DFT results

diamond-cubic Ge (Fd-3m), interstitial P, charge -1 | r2SCAN (remark: rough, as its electronic state depends on the k-points) | phosphorus–germanium distance for the 2 closest germanium neighbors 2.22 Å | P–Ge distance (3rd nearest Ge atom) 2.73 Å | separation between phosphorus and its 4th closest neighboring germanium atom 2.79 Å | phosphorus–germanium separation for the 5th to 6th closest neighbouring germanium atoms 3.03 Å